Calculated properties

Q: What does r2SCAN+rVV10 give for the sodium barium neptunium selenide Na3Ba2NpSe6 (C2/m, no. 12)?
A: The energy above the ground-state hull is 70 meV atom⁻¹.

Q: What does r²SCAN give for SbP5 (P21/m, no. 11)?
A: The energy above the ground-state hull is 110 meV atom⁻¹.

Task: estimate the r²SCAN result for MgIn5 (P4/mmm).
Answer: energy above the ground-state hull 27 meV atom⁻¹

Task: estimate the r²SCAN result for HfTiMnIr intermetallic (F-43m, no. 216).
Answer: energy above the ground-state hull 60 meV atom⁻¹

Task: estimate the r²SCAN result for ZnP4 (P41212).
Answer: energy above the ground-state hull 57 meV atom⁻¹

Q: What does r²SCAN give for VCrFeGa intermetallic (F-43m, no. 216)?
A: The energy above the ground-state hull is 64 meV atom⁻¹, the atomization energy per atom is 4.02 eV atom⁻¹, the N(EF) is 0.67 per eV per atom, the unrenormalised electronic heat capacity coefficient is 6.32 mJ/(mol K²) and the crystal density is 7.24 g/cm³.

Q: What does r²SCAN give for the titanium molybdenum silicide Ti2Mo4Si5 (Ibam, no. 72)?
A: The energy above the ground-state hull is 14 meV atom⁻¹.

Task: estimate the r²SCAN result for the lanthanum cobalt nickel arsenide LaCoNiAs2 (P4/nmm, no. 129).
Answer: energy above the ground-state hull 44 meV atom⁻¹

Task: estimate the r²SCAN result for CeHTe (P63/mmc, no. 194).
Answer: energy above the ground-state hull 16 meV atom⁻¹

Q: What does r²SCAN give for Ca6N3Se (P21/m, no. 11)?
A: The energy above the ground-state hull is 91 meV atom⁻¹, the atomization energy per atom is 4.07 eV atom⁻¹ and the crystal density is 2.98 g/cm³.

Q: What does r²SCAN give for Ti5Mn7 intermetallic (P-3m1, no. 164)?
A: The energy above the ground-state hull is 33 meV atom⁻¹.

Q: What does r2SCAN+rVV10 give for the calcium bismuth arsenide Ca5Bi2As (Pnma, no. 62)?
A: The energy above the ground-state hull is 0.0 meV atom⁻¹, the atomization energy per atom is 3.57 eV atom⁻¹, the crystal density is 4.79 g/cm³ and the formation energy with SOC is -1.152 eV atom⁻¹.

Q: What does r²SCAN give for NbMn3 intermetallic (R-3m, no. 166)?
A: The energy above the ground-state hull is 122 meV atom⁻¹.

Task: estimate the r²SCAN result for Ti2Mn3Ga (P63/mmc).
Answer: energy above the ground-state hull 31 meV atom⁻¹

Q: What does r²SCAN give for NiPd6Cu intermetallic (P4/mmm, no. 123)?
A: The energy above the ground-state hull is 21 meV atom⁻¹.

Q: What does r²SCAN give for Ca5Ge2P (I4/mcm, no. 140)?
A: The energy above the ground-state hull is 48 meV atom⁻¹ and the atomization energy per atom is 3.57 eV atom⁻¹.

Q: What does r²SCAN give for In2Sn intermetallic (R-3m, no. 166)?
A: The energy above the ground-state hull is 43 meV atom⁻¹.

Q: What does r²SCAN give for CaLaZn intermetallic (I4mm, no. 107)?
A: The energy above the ground-state hull is 36 meV atom⁻¹, the N(EF) is 0.72 per eV per atom and the unrenormalised electronic heat capacity coefficient is 5.10 mJ/(mol K²).

Task: estimate the r2SCAN+rVV10 result for FeMo2O10 (P-1, no. 2).
Answer: energy above the ground-state hull 154 meV atom⁻¹, atomization energy per atom 4.98 eV atom⁻¹ and crystal density 3.89 g/cm³

Q: What does r2SCAN+rVV10 give for K2PaNpTe4 (P2/m)?
A: The energy above the ground-state hull is 12 meV atom⁻¹.

Task: estimate the r²SCAN result for BaCeAu2Sn2 intermetallic (P-3m1, no. 164).
Answer: energy above the ground-state hull 5 meV atom⁻¹

Q: What does r²SCAN give for Zn2HoCeAs2O2 (P4mm, no. 99) (remark: 4f levels left out)?
A: The energy above the ground-state hull is 9 meV atom⁻¹.

Task: estimate the r²SCAN result for the lanthanum nickel platinum arsenide La2Ni3PtAs4 (P-4m2, no. 115).
Answer: energy above the ground-state hull 38 meV atom⁻¹

Q: What does r²SCAN give for the titanium molybdenum silicide Ti2Mo3Si4 (P21/c, no. 14)?
A: The energy above the ground-state hull is 40 meV atom⁻¹.

Task: estimate the r2SCAN+rVV10 result for the rubidium silver copper chloride Rb3Ag2CuCl8 (C2/m, no. 12).
Answer: energy above the ground-state hull 63 meV atom⁻¹, atomization energy per atom 3.04 eV atom⁻¹ and crystal density 3.51 g/cm³

Task: estimate the r2SCAN+rVV10 result for Rb6OBr3 (R-3c, no. 167).
Answer: energy above the ground-state hull 12 meV atom⁻¹, atomization energy per atom 2.76 eV atom⁻¹ and crystal density 3.29 g/cm³

Q: What does r²SCAN give for TiMn3 intermetallic (C2/m, no. 12)?
A: The energy above the ground-state hull is 131 meV atom⁻¹.

Q: What does r2SCAN+rVV10 give for Ce2La2C2Br5 (C2/m, no. 12)?
A: The energy above the ground-state hull is 2 meV atom⁻¹.

Q: What does r²SCAN give for FeRaAsO (P4/nmm, no. 129)?
A: The energy above the ground-state hull is 283 meV atom⁻¹, the atomization energy per atom is 4.10 eV atom⁻¹, the N(EF) is 0.68 per eV per atom, the unrenormalised electronic heat capacity coefficient is 6.40 mJ/(mol K²), the crystal density is 6.50 g/cm³ and the formation energy with SOC is -1.147 eV atom⁻¹.

Q: What does r2SCAN+rVV10 give for BaSrNiIr intermetallic (R3m, no. 160)?
A: The energy above the ground-state hull is 13 meV atom⁻¹, the atomization energy per atom is 4.33 eV atom⁻¹, the N(EF) is 0.82 per eV per atom, the unrenormalised electronic heat capacity coefficient is 7.72 mJ/(mol K²) and the crystal density is 6.23 g/cm³.

Task: estimate the r2SCAN+U result for the cesium vanadium molybdenum oxide CsV2MoO8 (P-1, no. 2).
Answer: energy above the ground-state hull 19 meV atom⁻¹

Task: estimate the r²SCAN result for TaVRuAl intermetallic (F-43m, no. 216).
Answer: energy above the ground-state hull 16 meV atom⁻¹